PET-OMat-S (machine-learned potential) gives Ac3In [P6_3/mmc] a formation energy per atom of -0.18 eV atom⁻¹. rSCAN gives Co2NCl [P3m1] an average DOS within approximately ±0.2 eV of the Fermi level of 0.652 states/eV per atom, an average vF of 2.464 10⁵ m/s, a spin polarization P close to the Fermi level of 1.47 % and a max. atomic spin moment ms of 1.881 μB. HSE predicts that MgSiNSb [P3m1] (under uniaxial strain of +2% in the [0001] direction) has a computed minimum direct energy gap of 0.668 eV. GGA-PBE gives BCT-zinc monoxide ((001) biaxial strain, ε = +0.5%) a lattice parameter a of 5.651 Å, a unit-cell edge length c of 3.271 Å, a mass density of 5.175 g/cc, a mean nearest-neighbour distance of 1.974 Å, a shortest Zn–X distance (X in the first shell) of 1.974 Å and a longest Zn bond length in the first coordination shell of 2.044 Å. In the lab, unstrained ZnO (zincite, P63mc) shows a density of 5.6 g/cm³. r²SCAN gives a two-dimensional (2D) nanosheet of ScBiSb2Te6 a computed energy band gap of 1.06 eV. RPBE predicts that a sheet of HfZrSe3Te (+1% biaxial strain in its plane) (remark: doubtful) has a vacuum work function of 4.76 eV. GGA-PBE gives KLiAu2S2 [Amm2] (+1.6% (001) biaxial strain, out-of-plane dimension fixed) (remark: without LO-TO splitting) a highest phonon wavenumber at q = 0 (without LO–TO splitting) of 319 1/cm. r²SCAN gives Pb2ZrTiO6 [Pmm2] (started as Pm) an E − E(Pmm2) of 0.00 meV per atom.